Task: estimate the DFT-PBEsol result for K₂LiScI₅Br (Cm).
Answer: E_f -1.56 eV atom⁻¹

Q: What does DFT (r2SCAN) give for BaHfAs2O8 (P-3)?
A: The electron effective mass is 0.49 m₀.

Task: estimate the DFT (r2SCAN) result for the strontium manganese hydride SrMn₂H₆ (P6/mmm).
Answer: net magnetization 0.80 μB/atom

Task: estimate the GFN1-xTB (tight binding) result for Ga₃AlBP₅ (R3m) (remark: without LO-TO splitting).
Answer: ω_max(Γ) 650 cm⁻¹